First-principles data

Au2AgSn (P-6m2); PET-OMat-S (machine-learned potential); elastic constant C11: 73.58 GPa; elastic constant C12: 73.05 GPa; elastic constant C13: 65.18 GPa; elastic constant C33: 137.9 GPa; elastic constant C44: 22.48 GPa
RuNi (Pm-3m); DFT-PBE (remark: doubtful: the cell is unstable against strain in DFT); elastic constant C11: 219.1 GPa; elastic constant C12: 266.9 GPa; elastic constant C44: 189.2 GPa
CdSn3O4 (P4mm); rev-vdW-DF2 (remark: doubtful: the cell is unstable against strain in DFT); elastic constant C11: 68.72 GPa; elastic constant C12: 68.91 GPa; elastic constant C13: 13.36 GPa; elastic constant C33: 25.82 GPa; elastic constant C44: -50.38 GPa
PO2 (Fm-3m); PET-MAD-S 1.6 (machine-learned potential) (remark: doubtful: the cell is unstable against strain in DFT); elastic constant C11: 603.2 GPa; elastic constant C12: -1.59 GPa; elastic constant C44: -15.90 GPa
Rb5SeCl3 (P-62m); MACE-MPA-0+D3(BJ) (machine-learned potential); elastic constant C11: 21.48 GPa; elastic constant C12: 15.48 GPa; elastic constant C13: 7.16 GPa; elastic constant C33: 20.59 GPa; elastic constant C44: -2.20 GPa
TiNbO4 (P-4m2); SevenNet-0 (machine-learned potential); elastic constant C11: 245.9 GPa; elastic constant C12: 210.2 GPa; elastic constant C13: 65.54 GPa; elastic constant C33: 167.3 GPa; elastic constant C44: -25.15 GPa
Pd5PbGa (R3m); SevenNet-l3i5 (machine-learned potential); elastic constant C11: 159.5 GPa; elastic constant C12: 145.3 GPa; elastic constant C13: 97.89 GPa; elastic constant C33: 186.0 GPa; elastic constant C44: 7.42 GPa
AuAgGa2 (Fm-3m); MACE-MPA-0 (machine-learned potential); elastic constant C11: 67.07 GPa; elastic constant C12: 71.46 GPa; elastic constant C44: -1.35 GPa
lanthanum scandium oxide (P3m1); MACE-MPA-0+D3(BJ) (machine-learned potential) (remark: doubtful: the cell is unstable against strain in DFT); elastic constant C11: 157.1 GPa; elastic constant C12: 149.6 GPa; elastic constant C13: 78.46 GPa; elastic constant C33: 146.2 GPa; elastic constant C44: 55.55 GPa
TbCd2Ga (Fm-3m); MACE-MPA-0 (machine-learned potential); elastic constant C11: 40.68 GPa; elastic constant C12: 50.83 GPa; elastic constant C44: 17.80 GPa
Sr3Nb2O8 (R-3m); DFT-PBEsol (remark: doubtful: the cell is unstable against strain in DFT); elastic constant C11: 103.2 GPa; elastic constant C12: 46.80 GPa; elastic constant C13: 73.89 GPa; elastic constant C33: 221.2 GPa; elastic constant C44: -18.05 GPa
BaHg2PAs (P4mm); PET-OMAD-S (machine-learned potential); elastic constant C11: 69.48 GPa; elastic constant C12: 20.93 GPa; elastic constant C13: 27.43 GPa; elastic constant C33: 54.57 GPa; elastic constant C44: -3.72 GPa
HgBiS2 (P3m1); PET-OMAD-S (machine-learned potential); elastic constant C11: 35.74 GPa; elastic constant C12: 27.05 GPa; elastic constant C13: 49.43 GPa; elastic constant C33: 133.9 GPa; elastic constant C44: -5.05 GPa
delafossite copper aluminum dioxide (R-3m); rigid-ion Morse (force field); elastic constant C11: 288.9 GPa; elastic constant C12: 107.0 GPa; elastic constant C13: 52.41 GPa; elastic constant C33: 779.7 GPa; elastic constant C44: -28.67 GPa
gadolinium scandium oxide (P3m1); SevenNet-0 (machine-learned potential); elastic constant C11: 204.9 GPa; elastic constant C12: 156.5 GPa; elastic constant C13: 79.23 GPa; elastic constant C33: 134.7 GPa; elastic constant C44: 56.38 GPa
ZnAl (Pm-3m); DFT (LDA) (remark: doubtful: the cell is unstable against strain in DFT); elastic constant C11: 46.65 GPa; elastic constant C12: 101.5 GPa; elastic constant C44: 34.46 GPa